Computed values

Formula; Space group; System; Method; Cubic anharmonicity of the forces at classical thermal amplitudes as a percentage of the harmonic term; 100 × τ_4ph⁻¹/τ_total⁻¹ for heat-carrying modes; Tunnelling contribution as a percentage of thermal conductivity
Co-Ru compound CoRu; Pmma; at a temperature of 300 K; DFT-r2SCAN; 14; 11; 1
MnCrGeO6; P4_2nm; at a temperature of 300 K; r2SCAN+U; 12; 2; 2
Cu3NbTe2S2; Cmm2; at 300 K; DFT-r2SCAN; 19; 11; 1
orthorhombic Cu2GeSe3; Imm2; at 300 K; DFT-r2SCAN; 23; 12; 2
CuCo3(PO4)4; Pm; at a temperature of 600 K; r2SCAN+U; 20; 25; 32
ThNBr; P4/nmm; at 300 K; r2SCAN+rVV10; 11; 10; 1
Al4GeO8; C2/m; at a temperature of 600 K; DFT-r2SCAN; 17; 6; 8
Y3O2F5; Pnma; at a temperature of 600 K; DFT-r2SCAN; 20; 21; 43
CoMnAlO4 (cobalt manganese aluminum oxide); P4_122; at a temperature of 600 K; r2SCAN+U; 21; 5; 14
Rb2CdCl2F2; I4/mmm; at a temperature of 300 K; r2SCAN+rVV10; 29; 15; 9
monoclinic dibarium magnesium disilicate; -; at a temperature of 600 K; DFT-r2SCAN; 21; 13; 26
caesium zirconate; Cmcm; at a temperature of 300 K; DFT-r2SCAN; 18; 24; 13
stranskiite (CuZn2(AsO4)2); -; at a temperature of 600 K; DFT-r2SCAN; 23; 15; 16
BaZnSi3O8; P-1; at a temperature of 300 K; DFT-r2SCAN; 14; 24; 26
Li2BaSiS4; I-42m; at 600 K; DFT-r2SCAN; 24; 12; 13
Ti3GeO8; C222; at 600 K; DFT-r2SCAN; 19; 12; 20